At the r2SCAN meta-GGA level, Pd (Fm-3m) shows an E_coh of 4.09 eV/atom. In experiments on Pd (Fm-3m), the cohesive energy is 376.6 kJ/mol (enthalpy of atomisation).

At the r2SCAN meta-GGA level, farringtonite (magnesium phosphate) shows an E_coh of 5.52 eV/atom.

According to r2SCAN meta-GGA, half-Heusler niobium iron antimonide has an E_coh of 4.78 eV/atom.

At the r2SCAN meta-GGA level, gallium antimonide shows an E_coh of 2.93 eV/atom. Measurements on it find a cohesive energy of 2.96 eV per atom (heats of formation).

According to r2SCAN meta-GGA, fluorite-type AuGa2 has an E_coh of 3.26 eV/atom.

According to r2SCAN meta-GGA, MgFe2O4 (Imma) has an E_coh of 5.28 eV/atom.

At the r2SCAN meta-GGA level, chalcopyrite silver indium selenide (I-42d) shows an E_coh of 3.12 eV/atom. As measured, it has a cohesive energy of 3.122 eV per atom (mass spectrometry).

At the r2SCAN meta-GGA level, layered perovskite strontium pyroniobate (Cmc2_1) shows an E_coh of 6.50 eV/atom.

At the r²SCAN+rVV10 level, marcasite-type ruthenium diantimonide (Pnnm) shows an E_coh of 4.39 eV/atom.

At the r²SCAN+rVV10 level, Na2In2GeS6 (Cc) shows an E_coh of 3.65 eV/atom.

At the r2SCAN meta-GGA level, half-Heusler LuPtBi shows an E_coh of 5.19 eV/atom.

According to r²SCAN+rVV10, WCl4 (C2/m) has an E_coh of 3.84 eV/atom. Experimentally, it has a cohesive energy of 3.76 eV per atom (heats of formation).